First-principles data

## Y3Ru2Ni (P4/mmm)
r2SCAN results
average volume per atom: 19.4 Å^3/atom

## ordered Hf0.5Zr0.5Cr2 (F-43m), substitutional Mo on the Cr site, 1 in 16
PBEsol results
electronic density of states near the Fermi level (within about 0.4 eV): 0.784 states/eV per atom

## V2W3C2N3 (P3m1), substitutional S on the N site (next to 6 W), 1 in 12
HSE06 results
substitution energy E_sub: 3.32 eV

## Sc3RuGa2Al3(10-10) surface (P-62m), 17.2 Å film
HSE06 results
remark: doubtful: it includes the strain energy of another functional's geometry
γ_surf: 1.67 J m⁻²

## ordered In0.4Al0.6P0.4As0.6 (Cm), neutral P monovacancy (next to 2 Al and 2 In), 30-atom cell
r2SCAN+D3(BJ) results
remark: doubtful
M_tot per cell: 0.000 Bohr magnetons
maximum local spin moment: 0.000 Bohr magnetons

## V2AgO6 (P-1), (100) surface, 6.9 Å film
r2SCAN results
remark: doubtful
total magnetic moment per atom: 0.11 μB/atom

## MnBiS2Br (C2/m)
LDA results
remark: not the ground state
theoretical band gap: 0.64 eV

## Nb4MoCN4 (P3m1)
PBEsol results
electronic density of states near the Fermi level (within about 0.4 eV): 0.192 states/eV per atom

## KTl (Cmce), neutral K monovacancy (next to 4 K and 6 Tl), 24-atom cell, Tl-rich
r2SCAN results
formation enthalpy: 0.69 eV

## Sn3Ge4 (C2/m), (001) surface, 12.8 Å film, hydrogen-capped
LDA results
remark: doubtful: it includes the strain energy of another functional's geometry
surface energy γ relative to the bulk crystal and gas-phase H2: 0.224 J m⁻²

## NaCd15O16 (Im-3m)
HISS results
electronic density of states near the Fermi level (within about 0.4 eV): 0.384 states/eV per atom

## Ca2Ir4ZnP3 (P-4m2), neutral P monovacancy (5-fold site), 30-atom cell, from the pure elements
HSE06 results
remark: doubtful: it includes the strain energy of another functional's geometry
formation enthalpy: 2.81 eV

## AgCuS (Cmcm), substitutional P on the S site, 1 in 8
LDA results
remark: doubtful: it includes the strain energy of another functional's geometry
substitution energy E_sub: 0.67 eV

## Y2ZnO4 (C2/m), Bi substituting for Y (site 2 of 2), 1 in 8
PBEsol results
substitution energy E_sub: 6.40 eV

## BaGe2 (P6/mmm)
r2SCAN+D3(BJ) results
remark: doubtful
electronic density of states near the Fermi level (within about 0.4 eV): 0.504 states/eV per atom

## Y4ScP5 (I4/m)
MGGAC results
electronic density of states near the Fermi level (within about 0.4 eV): 0.056 states/eV per atom